DFT results

amorphous indium zinc oxide (1:5 In:Zn) with one O replaced by Cl (at an O site with original Zn–O bonds of 2.00 and 2.11 Å and In–O bonds of 2.15 and 2.21 Å, EF at the CBM, referenced to ½Cl2 and ½O2) was studied in HSE06 (relaxed in HSE06) (remark: a learned potential made the glass; not checked against measurements; one site in one model), where its energy required to form the defect in charge state +1 equals 1.11 eV.
Within DD-PBE0 + transition-state theory with r2SCAN prefactors, interstitial H in amorphous In-Ga oxide (In:Ga = 2:1) (mean over sites) (remark: a learned potential made the glass; not checked against measurements; in r2SCAN it would probably ionise first at some sites) is found to have a log10 k_hop(100 °C) in s⁻¹, minimum-Ea H migration between metal cations, defect charge -1 of 2.5, a log10 k_hop(250 °C) in s⁻¹, minimum-Ea H migration between metal cations, defect charge -1 of 5.6 and a log10 k_hop(400 °C) in s⁻¹, minimum-Ea H migration between metal cations, defect charge -1 of 7.2.
An In atom (neighbours O at 2.03, 2.16, 2.18 and 2.27 Å; nearest metal Zn at 2.80 Å; 1.98 Å from the defect) with the most spin in its sphere at an O vacancy (charge +1; the missing O was bonded to 1 In and 2 Zn; nearest metals Zn at 1.5 Å, In at 2.0 Å, Zn at 2.6 Å, Zn at 3.3 Å and Zn at 3.4 Å) in amorphous oxide with a metal composition of In:Ga:Zn = 2:1:3 was studied in r²SCAN (remark: a learned potential made the glass; it may ionize in a larger cell; this form is never the stable one in HSE06), where its l = 0 component of the spin population in the atom's PAW augmentation sphere equals 0.066 electrons, its l = 1 projected spin population in the atom's PAW augmentation sphere equals 0.047 electrons and its d spin density integrated over the atom's PAW sphere equals 0.015 electrons.
The (111) surface of CuAl2 (space group I4/mcm) (outer planes as cut: Al2/Al/Cu2/Al at depths of 0.0/0.6/0.8/1.0 Å, axes: 6.0 × 6.0 × 4.9 Å) was studied in rev-vdW-DF2 (remark: not checked against measurements), where its electron work function equals 4.4 eV.